Simulation summary

Compound	Symmetry	Case	Method	Remark	Result
VWIr2	P4/mmm	neutral Ir vacancy, 32-atom cell	optB88-vdW	-	electronic density of states near the Fermi level (within about 0.4 eV) 0.815 states/eV per atom
Sc4IrBi2	C2/c	Cu substituting for Ir, 1 in 4	LDA	-	electronic density of states near the Fermi level (within about 0.4 eV) 0.744 states/eV per atom
Hf5Si3	P63/mcm, no. 193	Ti_{Si}, substituted fraction x = 1/12	HSE06	-	electronic density of states near the Fermi level (within about 0.4 eV) 0.424 states/eV per atom
Pd2CuSn	P4/mmm, no. 123	-	r²SCAN+rVV10	doubtful: the average over energy may be far from the value at the Fermi level itself, and can even change the other way	electronic density of states near the Fermi level (within about 0.4 eV) 0.380 states/eV per atom
Sr2PdIn2Sn4	I4/mmm	neutral In-on-Sn antisite, 36-atom cell	HSE06	-	electronic density of states near the Fermi level (within about 0.4 eV) 0.421 states/eV per atom
HfZr6In	P4/mmm, no. 123	Hf_{i}^{0}, periodic cell with 32 atoms	PBEsol	-	electronic density of states near the Fermi level (within about 0.4 eV) 1.117 states/eV per atom
ScHf4N5	C2/m, no. 12	O_{N} (site 1 of 3), substituted fraction x = 1/15	HSE12s	-	electronic density of states near the Fermi level (within about 0.4 eV) 0.251 states/eV per atom
Pt7Ag5	Pmm2	-	r²SCAN+SOC	-	electronic density of states near the Fermi level (within about 0.4 eV) 0.680 states/eV per atom
Zr5AlSn3	P63/mcm, no. 193	V_{Sn}^{0}, periodic cell with 36 atoms	r2SCAN	-	electronic density of states near the Fermi level (within about 0.4 eV) 0.699 states/eV per atom
Mn2CoAl2B2	Cmmm, no. 65	Cu_{Co}, substituted fraction x = 1/5	SOGGA	-	electronic density of states near the Fermi level (within about 0.4 eV) 0.578 states/eV per atom; spin polarization near E_F 7.81 %; total spin moment per cell 2.893 Bohr magnetons; highest spin magnetic moment among all atomic sites 0.321 Bohr magnetons
FeIr2	P-3m1, no. 164	Co_{Fe}, substituted fraction x = 1/9	r2SCAN	-	electronic density of states near the Fermi level (within about 0.4 eV) 0.918 states/eV per atom; spin polarization near E_F -4.21 %; total spin moment per cell 26.2 Bohr magnetons; highest spin magnetic moment among all atomic sites 3.090 Bohr magnetons
PtCo2CuRu4	P4mm	-	PBEsol	-	electronic density of states near the Fermi level (within about 0.4 eV) 1.251 states/eV per atom; spin polarization near E_F -2.90 %; highest spin magnetic moment among all atomic sites 0.969 Bohr magnetons
Pt6PdNi8	C2/m, no. 12	V_{Pt}^{0} (site 2 of 2), periodic cell with 30 atoms	PBEsol	-	electronic density of states near the Fermi level (within about 0.4 eV) 1.488 states/eV per atom; spin polarization near E_F -43.12 %; total spin moment per cell 15.56 Bohr magnetons; highest spin magnetic moment among all atomic sites 0.822 Bohr magnetons
zirconium disilicide (ZrSi2)	C2/c, no. 15	-	SCAN+rVV10	-	electronic density of states near the Fermi level (within about 0.4 eV) 0.257 states/eV per atom
Ca2CoNi3P4	P-4m2, no. 115	Ca_{Co}^{0}, periodic cell with 40 atoms	PBEsol	-	electronic density of states near the Fermi level (within about 0.4 eV) 0.475 states/eV per atom; spin polarization near E_F -4.49 %; highest spin magnetic moment among all atomic sites 0.562 Bohr magnetons
Sr3Ag8In3	C2/m, no. 12	V_{In}^{0} (next to 4 Ag and 4 In), periodic cell with 28 atoms	PBEsol	-	electronic density of states near the Fermi level (within about 0.4 eV) 0.443 states/eV per atom
EuIr2	Fd-3m, no. 227	-	WC	-	electronic density of states near the Fermi level (within about 0.4 eV) 2.354 states/eV per atom; spin polarization near E_F 71.47 %; highest spin magnetic moment among all atomic sites 6.517 Bohr magnetons
Mg3Y2Cu	R-3m, no. 166	-	r²SCAN+SOC	-	electronic density of states near the Fermi level (within about 0.4 eV) 0.814 states/eV per atom
L12 VCo3	-	W_{V}, substituted fraction x = 1/8	HSEsol	-	electronic density of states near the Fermi level (within about 0.4 eV) 0.391 states/eV per atom
Sc5S2	C2/c, no. 15	-	r²SCAN+D3(BJ)-ATM	-	electronic density of states near the Fermi level (within about 0.4 eV) 0.907 states/eV per atom
ScRuC2	P4/nmm	-	r2SCAN	-	electronic density of states near the Fermi level (within about 0.4 eV) 0.477 states/eV per atom
CoAl6Ge2	P31m, no. 157	-	r²SCAN+SOC	-	electronic density of states near the Fermi level (within about 0.4 eV) 0.249 states/eV per atom
Sc6GeSe2S3	C2/m	neutral Sc interstitial, 36-atom cell	HSE06	-	electronic density of states near the Fermi level (within about 0.4 eV) 0.375 states/eV per atom
ZrMnZn4	F-43m, no. 216	Mn_{Zn}^{0}, periodic cell with 24 atoms	HSE12	-	electronic density of states near the Fermi level (within about 0.4 eV) 0.349 states/eV per atom; spin polarization near E_F -58.52 %; total spin moment per cell 9.371 Bohr magnetons; highest spin magnetic moment among all atomic sites 4.153 Bohr magnetons
Mo3Co3Al2	R32, no. 155	-	r²SCAN+rVV10	-	electronic density of states near the Fermi level (within about 0.4 eV) 0.840 states/eV per atom
Ba2Pd4SbBi3	C222, no. 21	Cd_{Pd} (site 2 of 3), substituted fraction x = 1/12	PBEsol	-	electronic density of states near the Fermi level (within about 0.4 eV) 0.475 states/eV per atom
Ti2Ag	I4/mmm, no. 139	In_{Ti}, substituted fraction x = 1/18	LDA	-	electronic density of states near the Fermi level (within about 0.4 eV) 0.823 states/eV per atom
Sr2MgAu3Ga4	P-4m2, no. 115	Mg_{i}^{0}, periodic cell with 30 atoms	HISS	-	electronic density of states near the Fermi level (within about 0.4 eV) 0.374 states/eV per atom
Sc4IrCuAuIn	P2/m, no. 10	-	r²SCAN+SOC	-	electronic density of states near the Fermi level (within about 0.4 eV) 0.566 states/eV per atom
niobium(IV) selenide (NbSe2)	P63/mmc, no. 194	Y_{Nb} (site 2 of 2), substituted fraction x = 1/12	vdW-DF-cx	-	electronic density of states near the Fermi level (within about 0.4 eV) 0.612 states/eV per atom
LaPdGeN	P4/nmm, no. 129	O_{N}, substituted fraction x = 1/8	r2SCAN	-	electronic density of states near the Fermi level (within about 0.4 eV) 0.372 states/eV per atom
YScCSe	P63mc	neutral Y interstitial, 32-atom cell	MS1	-	electronic density of states near the Fermi level (within about 0.4 eV) 0.256 states/eV per atom